{"formula": "tetragonal C3Si2Zr", "sg": "I-4m2", "xc": "r2SCAN meta-GGA", "crystallographic density Dx [g cm⁻³]": 4.143, "mean nearest-neighbour (NN) spacing [angstrom]": 1.958, "unit-cell parameter a [angstrom]": 3.233, "cell length c [angstrom]": 14.07, "⟨d⟩ from the Zr site to its 4 NNs [angstrom]": 2.153}